First-principles data

ZnCd2Se3(11-20) surface (No. 156), 6.3 Å slab by PBEsol+D3 → CBM depth below vacuum 4.14 eV
ordered WSe0.5Te1.5 (No. 10), two-dimensional (2D) nanosheet, 4L by HSE06 hybrid DFT → CBM depth below vacuum 3.49 eV
scheelite-type ReNaO4(001) surface, 8.7 Å slab by HSE06@PBE → CBM depth below vacuum 4.04 eV
Li2O (P42/mnm), (001) surface, 12.2 Å film by r2SCAN meta-GGA → CBM depth below vacuum 1.42 eV
ordered Mg0.5Cd0.25Zn0.25O(100) surface (No. 121), 11.8 Å slab by optB86b-vdW → CBM depth below vacuum 6.07 eV
AgBS2(001) surface (No. 15), 6.9 Å slab by HSE06 hybrid DFT → CBM depth below vacuum 3.28 eV
Cs2Sb(100) surface (No. 62), 16.0 Å slab by HSE06 hybrid DFT → CBM depth below vacuum 1.09 eV
ZnCaAsCl (No. 166), two-dimensional (2D) nanosheet, thickness 1 layer by r²SCAN+D4 → CBM depth below vacuum 3.68 eV
HCdOF, (010)-oriented film, thickness t ≈ 11 Å (ordered-cell indices), Cl substitution at the outermost F sites by PBEsol+D3(BJ) → CBM depth below vacuum 5.26 eV
ordered Sc0.5In0.25Al0.25N(110) surface (No. 99), 11.1 Å slab by MS-PBEl → CBM depth below vacuum 2.67 eV
Ca2RaAs2(11-20) surface (No. 164), 12.2 Å slab by DFT (PBEsol) → CBM depth below vacuum 2.72 eV
Hf2CN4(10-11) surface (No. 164), 11.3 Å slab by HSE06 hybrid DFT → CBM depth below vacuum 2.43 eV
rhombohedral BiBaO3(10-10) surface (No. 148), 3.6 Å slab by AM05 → CBM depth below vacuum 3.57 eV
K2RbP(110) surface (No. 225), 14.0 Å slab by r²SCAN+SOC → CBM depth below vacuum 1.90 eV
NpCl3(0001) surface (No. 176), 8.4 Å slab by DFT (PBEsol) → CBM depth below vacuum 4.57 eV
AlTiLaGe2(100) surface (No. 119), 4.1 Å slab by DFT (PBEsol) → CBM depth below vacuum 4.30 eV